First-principles data

We ran HSE06 ΔSCF on r2SCAN+rVV10 geometries on a Cl atom (bonded to Hf; Cl-Hf 2.32 Å; one of 2 alike) of intact adsorbed HfCl4 on amorphous SiO2 with 4.1 Si-CH3 groups/nm² (adsorbed at a surface density of 0.69 × 10¹⁴ per cm²) (remark: not checked against measurements; one small patch, and a learned potential made the glass; at best metastable, as a reacted form is lower) and found that its core-level Cl 2p3/2 binding-energy shift (relative to Cl bonded to Hf in gaseous HfCl4) is -2.48 eV. We ran r2SCAN ΔSCF on r2SCAN+rVV10 geometries on a Cl atom (bonded to Si; one of 4 alike) of intact adsorbed Si2Cl6 on hydroxyl-terminated α-Al2O3(0001) at a bridging OH coverage of 15.3 nm⁻² (adsorbed at a surface density of 0.73 × 10¹⁴ per cm²) (remark: not checked against measurements; partly dissociated, with a bond stretched by over 18%; a bond of the surface opens) and found that its core-level Cl 2p3/2 binding-energy shift (relative to Cl bonded to Si in gaseous Si2Cl6) is -2.79 eV, its initial-state part of the Cl 2p3/2 shift (relative to Cl bonded to Si in gaseous Si2Cl6) is -1.94 eV and its final-state (screening) part of the Cl 2p3/2 shift (relative to Cl bonded to Si in gaseous Si2Cl6) is -0.85 eV. We ran PBEsol ΔSCF on r2SCAN+rVV10 geometries on a Cl atom (in Cl2MoO; bonded to Mo, and to Ru of the surface) of the adsorbed product of the step MoO2Cl2 → MoOCl2* + O* on bare (0001)-oriented ruthenium surface (adsorbed at a surface density of 0.99 × 10¹⁴ per cm²) (remark: not checked against measurements; the product may have lower forms) and found that its core-level Cl 2p3/2 binding-energy shift (relative to Cl bonded to Mo in gaseous MoO2Cl2, after adding the adsorbate-free surface's work function) is -2.48 eV. When a Cl atom (bonded to 3 Mo of the surface) of reacted AlCl3 (split into AlCl2 (on O) and Cl (on Mo)) on Mo(110) with one threefold-site O atom per two top-layer Mo atoms (2×1 periodicity) (adsorbed at a surface density of 0.89 × 10¹⁴ per cm²) is calculated with PBEsol ΔSCF on r2SCAN+rVV10 geometries (remark: not checked against measurements; other products may be lower), the core-level Cl 2p3/2 binding-energy shift (relative to Cl bonded to Al in gaseous AlCl3, after adding the adsorbate-free surface's work function) is -2.19 eV. We ran PBEsol ΔSCF on r2SCAN+rVV10 geometries on a Cl atom (bonded to Al; accepting an H bond from O; one of 2 alike) of intact adsorbed AlCl3 on amorphous HfO2 with 6.7 OH per nm² (coverage 0.84 per nm²) (remark: not checked against measurements; one small patch, and a learned potential made the glass; a bond of the surface opens) and found that its core-level Cl 2p3/2 binding-energy shift (relative to Cl bonded to Al in gaseous AlCl3) is -2.32 eV. We ran r2SCAN ΔSCF on r2SCAN+rVV10 geometries on a Cl atom (bonded to H, and to Ir of the surface; donating an H bond to O) of intact adsorbed HCl on Ir(111) with a quarter monolayer of O adsorbed at fcc hollows in a (2×2) pattern (adsorbed at a surface density of 0.98 × 10¹⁴ per cm²) (remark: not checked against measurements; at best metastable, as a reacted form is lower) and found that its core-level Cl 2p3/2 binding-energy shift (relative to Cl bonded to H in gaseous HCl, after adding the adsorbate-free surface's work function) is -1.50 eV, its initial-state part of the Cl 2p3/2 shift (relative to Cl bonded to H in gaseous HCl, after adding the adsorbate-free surface's work function) is 2.00 eV and its final-state (screening) part of the Cl 2p3/2 shift (relative to Cl bonded to H in gaseous HCl, after adding the adsorbate-free surface's work function) is -3.50 eV. We ran HSE06 ΔSCF on r2SCAN+rVV10 geometries on a Cl atom (in BCl2H5HfN3; bonded to B; one of 2 alike) of the adsorbed product of the step Hf-N-H* + BCl3 → Hf-N-BCl2* + HCl (earlier: HfCl4 binds at N-H and loses Cl as HCl, then NH3 replaces the grafted group's Cl with NH2, releasing HCl (three times)) on β-Si3N4 (0001) facet functionalized with NH2 at 6.0/nm² and NH at 6.0/nm² (adsorbed at a surface density of 0.67 × 10¹⁴ per cm²) (remark: not checked against measurements; the product may have lower forms) and found that its core-level Cl 2p3/2 binding-energy shift (relative to Cl bonded to B in gaseous BCl3) is -4.73 eV. When a Cl atom (bonded to B, and to Ga of the surface) of intact adsorbed BCl3 on bare, unpassivated amorphous InGaZnO4 (adsorbed at a surface density of 0.86 × 10¹⁴ per cm²) is calculated with PBEsol ΔSCF on r2SCAN+rVV10 geometries (remark: not checked against measurements; one small patch, and a learned potential made the glass; partly dissociated, with a bond stretched by over 18%; at best metastable, as a reacted form is lower), the core-level Cl 2p3/2 binding-energy shift (relative to Cl bonded to B in gaseous BCl3) is -1.69 eV. We ran PBEsol ΔSCF on r2SCAN+rVV10 geometries on a Cl atom (bonded to B, and to Si of the surface) of intact adsorbed BCl3 on clean NiSi(010) (Pnma setting, b the shortest axis) (adsorbed at a surface density of 0.89 × 10¹⁴ per cm²) (remark: not checked against measurements; the thin slab distorts; the surface is metastable, as it has a lower form; at best metastable, as a reacted form is lower) and found that its core-level Cl 2p3/2 binding-energy shift (relative to Cl bonded to B in gaseous BCl3, after adding the adsorbate-free surface's work function) is -2.67 eV. When a Cl atom (bonded to Hf, and to Si of the surface; one of 2 alike) of intact adsorbed HfCl4 on pristine p(2×2)-reconstructed Si(100) with buckled dimers (adsorbed at a surface density of 0.85 × 10¹⁴ per cm²) is calculated with HSE06 ΔSCF on r2SCAN+rVV10 geometries (remark: not checked against measurements; at best metastable, as a reacted form is lower), the core-level Cl 2p3/2 binding-energy shift (relative to Cl bonded to Hf in gaseous HfCl4) is -1.26 eV. We ran PBEsol ΔSCF on r2SCAN+rVV10 geometries on a Cl atom (bonded to Si) of intact adsorbed SiCl4 on bare (111)-oriented rhodium surface (adsorbed at a surface density of 1.01 × 10¹⁴ per cm²) (remark: not checked against measurements; at best metastable, as a reacted form is lower; a charge-transfer final state, so the main line may lie higher) and found that its core-level Cl 2p3/2 binding-energy shift (relative to Cl bonded to Si in gaseous SiCl4, after adding the adsorbate-free surface's work function) is -0.94 eV. When a Cl atom (bonded to Ti of the surface) of adsorbed atomic Cl on clean (100)-oriented TiN surface (adsorbed at a surface density of 0.86 × 10¹⁴ per cm²) is calculated with PBEsol ΔSCF on r2SCAN+rVV10 geometries (remark: not checked against measurements), the core-level Cl 2p3/2 binding-energy shift (relative to Cl bonded to H in gaseous HCl, after adding the adsorbate-free surface's work function) is -6.42 eV. When a Cl atom (in Cl2MoO2; bonded to Mo, and to Al of the surface) of reacted MoO2Cl2 (split into ClMo (on Al), 2 × O (on Al) and Cl (on Al)) on bare Al(111) (coverage 0.91 per nm²) is calculated with PBEsol ΔSCF on r2SCAN+rVV10 geometries (remark: not checked against measurements; other products may be lower), the core-level Cl 2p3/2 binding-energy shift (relative to Cl bonded to Mo in gaseous MoO2Cl2, after adding the adsorbate-free surface's work function) is -3.59 eV. We ran r2SCAN ΔSCF on r2SCAN+rVV10 geometries on a Cl atom (bonded to Al, and to Si of the surface; one of 2 alike) of intact adsorbed AlCl3 on bare CoSi2(111), ending in a Si-Co-Si trilayer (coverage 0.91 per nm²) (remark: not checked against measurements) and found that its core-level Cl 2p3/2 binding-energy shift (relative to Cl bonded to Al in gaseous AlCl3, after adding the adsorbate-free surface's work function) is -2.11 eV, its initial-state part of the Cl 2p3/2 shift (relative to Cl bonded to Al in gaseous AlCl3, after adding the adsorbate-free surface's work function) is 0.89 eV and its final-state (screening) part of the Cl 2p3/2 shift (relative to Cl bonded to Al in gaseous AlCl3, after adding the adsorbate-free surface's work function) is -3.00 eV.